Simulation summary

With HSE06 on r²SCAN geometries, we obtain for a Zn atom (bonded to 4 O; 3.61 Å from the defect) (the higher in coupling of 2 such) at interstitial H (charge +1; as a hydroxyl; nearest metals In at 2.6 Å, In at 2.6 Å, Ga at 2.8 Å, Zn at 3.4 Å and In at 3.5 Å) in InGaZnO4 (amorphous, low density, 4.75 g/cm³) (remark: such values missed their lab check; a learned potential made the glass) a C_Q (e²qQ/h) of ⁶⁷Zn of 27.2 MHz. With HSE06 on r²SCAN geometries, we obtain for a Zn atom (neighbours O at 1.88, 1.90 and 1.90 Å; nearest metal Zn at 2.90 Å; 2.54 Å from the defect) at an O vacancy (charge +2; the missing O was bonded to 2 In and 2 Zn; nearest metals In at 2.4 Å, Zn at 2.5 Å, Zn at 2.5 Å, In at 2.7 Å and Zn at 3.0 Å) in In-Ga-Zn oxide (amorphous, 5:1:3 metal atomic ratio) (remark: such values missed their lab check; a learned potential made the glass) a C_Q (e²qQ/h) of ⁶⁷Zn of 56.5 MHz and a quadrupole asymmetry parameter η of 0.06. With HSE06 on r²SCAN geometries, we obtain for a Zn atom (bonded to 4 O; 3.29 Å from the defect) at an O vacancy (charge 0; the missing O was bonded to 1 In and 2 Ga; nearest metals Ga at 1.5 Å, In at 1.7 Å, Ga at 2.9 Å, In at 3.0 Å and Zn at 3.2 Å) in amorphous In-Ga-Zn oxide (In:Ga:Zn = 4:2:3) (remark: such values missed their lab check; a learned potential made the glass) a C_Q (e²qQ/h) of ⁶⁷Zn of -31.3 MHz. Calculations on a Zn atom (bonded to 4 O at 1.92 to 2.01 Å) in amorphous In-Ga-Zn oxide (In:Ga:Zn = 4:1:1) (defect-free, quenched sample 1) with r²SCAN with semicore states (remark: such values missed their lab check; a learned potential made the glass; the sign means little, as η is near 1) yield a C_Q (e²qQ/h) of ⁶⁷Zn of -15.7 MHz. With LAK on r²SCAN geometries, we obtain for a Zn atom (neighbours O at 1.93, 1.96, 2.16 and 2.30 Å; H at 1.63 Å; nearest metal Zn at 2.55 Å; 1.63 Å from the defect) at interstitial H (charge -1; as H on metal; nearest metals Zn at 1.6 Å, Zn at 1.8 Å, Zn at 1.8 Å, Zn at 2.5 Å and Zn at 3.3 Å) in amorphous ternary oxide containing indium and zinc in a mole ratio of 1 to 3 (remark: such values missed their lab check; a learned potential made the glass; usually not the lowest form at this charge; the sign means little, as η is near 1) a C_Q (e²qQ/h) of ⁶⁷Zn of 23.2 MHz and a quadrupole asymmetry parameter η of 1. Calculations on a Zn atom (bonded to 4 O; 2.62 Å from the defect) at interstitial H (charge -1; as H on metal; nearest metals In at 1.8 Å, Ga at 2.4 Å, Zn at 2.6 Å, Zn at 2.7 Å and Ga at 3.3 Å) in amorphous In-Ga-Zn oxide (In:Ga:Zn = 1:1:4) with HSE06 on r²SCAN geometries (remark: such values missed their lab check; a learned potential made the glass; usually not the lowest form at this charge) yield a C_Q (e²qQ/h) of ⁶⁷Zn of 17.4 MHz. Calculations on a Zn atom (bonded to 4 O at 1.93 to 2.04 Å) in In-Ga-Zn oxide (amorphous, 1:1:2 metal atomic ratio) (quenched, defect-free, sample ID 2) with LAK on r²SCAN geometries (remark: such values missed their lab check; a learned potential made the glass) yield a C_Q (e²qQ/h) of ⁶⁷Zn of 22.4 MHz. With r2SCAN, we obtain for a Zn atom (bonded to 4 O; 3.54 Å from the defect) at an O vacancy holding two H (charge 0; as two H on metals; the missing O was bonded to 1 In, 1 Ga and 1 Zn; nearest metals Ga at 2.2 Å, Zn at 2.2 Å, In at 2.3 Å, Zn at 3.3 Å and Zn at 3.5 Å) in In-Ga-Zn oxide (amorphous, 1:3:6 metal atomic ratio) (remark: such values missed their lab check; a learned potential made the glass) a C_Q (e²qQ/h) of ⁶⁷Zn of 22.5 MHz and a quadrupole asymmetry parameter η of 0.68. Calculations on a Zn atom (neighbours O at 1.95, 1.99 and 2.01 Å; H at 1.63 Å; nearest metal Zn at 2.81 Å; 1.63 Å from the defect) at an O vacancy holding one H (charge -1; as H on metal; the missing O was bonded to 4 Zn; nearest metals Zn at 1.8 Å, Zn at 1.9 Å, Zn at 2.2 Å, Zn at 2.8 Å and Zn at 3.4 Å) in amorphous In-Zn oxide (In:Zn = 1:5) with r2SCAN (remark: such values missed their lab check; a learned potential made the glass; it may ionize in a larger cell; metals trap two of the electrons, and in HSE06 such forms are almost never as stable as charge +1) yield a C_Q (e²qQ/h) of ⁶⁷Zn of -14.1 MHz and a quadrupole asymmetry parameter η of 0.45. Calculations on a Zn atom (bonded to 4 O; 2.53 Å from the defect) at interstitial H (charge -1; as H on metal; nearest metals Zn at 1.5 Å, In at 2.2 Å, Zn at 2.5 Å, In at 2.6 Å and Zn at 2.8 Å) in amorphous ternary oxide containing indium and zinc in a mole ratio of 1 to 2 with HSE06 on r²SCAN geometries (remark: such values missed their lab check; a learned potential made the glass; usually not the lowest form at this charge; includes a lasting rearrangement of the glass) yield a C_Q (e²qQ/h) of ⁶⁷Zn of 15.4 MHz. With r2SCAN, we obtain for a Zn atom (bonded to 5 O; 2.62 Å from the defect) at an O vacancy holding one H (charge -1; as H on metal; the missing O was bonded to 1 In, 1 Ga and 1 Zn; nearest metals In at 2.2 Å, In at 2.6 Å, Ga at 3.3 Å, Zn at 3.6 Å and Ga at 3.8 Å) in In-Ga-Zn oxide (amorphous, 2:1:1 metal atomic ratio) (remark: such values missed their lab check; a learned potential made the glass; it may ionize in a larger cell; metals trap two of the electrons, and in HSE06 such forms are almost never as stable as charge +1; includes a lasting rearrangement of the glass) a C_Q (e²qQ/h) of ⁶⁷Zn of 22.0 MHz and a quadrupole asymmetry parameter η of 0.37. Calculations on a Zn atom (bonded to 4 O; 2.12 Å from the defect) at an O vacancy (charge +2; the missing O was bonded to 2 In, 1 Ga and 1 Zn; nearest metals Ga at 1.7 Å, Zn at 2.1 Å, In at 2.4 Å, In at 2.5 Å and In at 3.5 Å) in In-Ga-Zn oxide (amorphous, 2:3:1 metal atomic ratio) with HSE06 on r²SCAN geometries (remark: such values missed their lab check; a learned potential made the glass; includes a lasting rearrangement of the glass) yield a C_Q (e²qQ/h) of ⁶⁷Zn of 22.5 MHz.